With DFT-r2SCAN, we obtain for B1 TiC an E_form of -0.98 eV/atom. As measured, it has a formation enthalpy of -184.6 kJ/mol (298 K).
With r2SCAN+rVV10, we obtain for Na7Al2Sb5 (P21/m, No. 11) an E_form of -0.51 eV/atom.
Calculations on Tb3Be2Ge4 (C2/m, No. 12) with DFT-r2SCAN yield an E_form of -0.67 eV/atom.
With DFT-r2SCAN, we obtain for LaCu4AsP2 (P4/nmm, No. 129) an E_form of -0.52 eV/atom.
With DFT-PBEsol, we obtain for Nb5Te4 (I4/m, No. 87) an E_form of -0.42 eV/atom.
With r2SCAN+rVV10, we obtain for Na2AgSb (Cmcm) an E_form of -0.42 eV/atom.
Calculations on Ta3Ru5B2 (P4/mbm) with r2SCAN+rVV10 yield an E_form of -0.58 eV/atom.
Calculations on Cs2SiSe4 (C2/m) with DFT-r2SCAN yield an E_form of -1.04 eV/atom.
Calculations on BaCu2SnS4 (P3121, No. 152) with r2SCAN+rVV10 yield an E_form of -0.98 eV/atom.
With DFT-HSE06, we obtain for KSrP (Pnma, No. 62) an E_form of -0.82 eV/atom.
With DFT-r2SCAN, we obtain for Bi5AlGeO12 (C2, No. 5) an E_form of -1.55 eV/atom.
With DFT-HSE06, we obtain for Cd3O2S (Cc, No. 9) an E_form of -0.90 eV/atom.
Calculations on BaFeF5 (P212121, No. 19) with r2SCAN+rVV10 yield an E_form of -3.38 eV/atom.
Calculations on YBO3 (Pnma, No. 62) with DFT-r2SCAN yield an E_form of -3.33 eV/atom.
With DFT-r2SCAN, we obtain for V3W3Si2 (R32, No. 155) an E_form of -0.40 eV/atom.
Calculations on Cu2CdSnSe2S2 (C2, No. 5) with DFT-r2SCAN yield an E_form of -0.49 eV/atom.
Calculations on Sc3Ga (P63/mmc, No. 194) with DFT-PBEsol yield an E_form of -0.36 eV/atom.
Calculations on Ca2Pt4AlSi3 (P-4m2) with DFT-r2SCAN yield an E_form of -1.05 eV/atom.
Calculations on Mg2CdS3 (Fdd2, No. 43) with r2SCAN+rVV10 yield an E_form of -1.36 eV/atom.
With r2SCAN+D4, we obtain for Ge(SeO3)2 (P21/c, No. 14) an E_form of -1.16 eV/atom.
Calculations on In2SeS2 (I41md) with DFT-HSE06 yield an E_form of -0.65 eV/atom.
Calculations on Fe4Ag (Fmmm) with DFT-r2SCAN yield an E_form of 0.16 eV/atom.
Calculations on Zr4Pd2N (Fd-3m) with DFT-r2SCAN yield an E_form of -1.01 eV/atom.
With r2SCAN+rVV10, we obtain for CsYZnS3 (Cmcm, No. 63) an E_form of -1.79 eV/atom.